First-principles data

At the r2SCAN's bands with HSE06's correction to the gap (with spin-orbit coupling) level, LiZrRhPb (F-43m, no. 216) (temperature: 300, doping: 20) shows a computed band gap with spin-orbit coupling, negative for an overlap of 1.52 eV. At the r2SCAN's bands with HSE06's correction to the gap (with spin-orbit coupling) level, Cs3Ag3Sb2 (R-3m, no. 166) (temperature: 600, doping: 20) shows a computed band gap with spin-orbit coupling, negative for an overlap of 1.81 eV. According to r2SCAN's bands with HSE06's correction to the gap (with spin-orbit coupling), Cs2SrPbSn3 (P21/m, no. 11) (temperature: 300, doping: 20) has a computed band gap with spin-orbit coupling, negative for an overlap of 1.20 eV.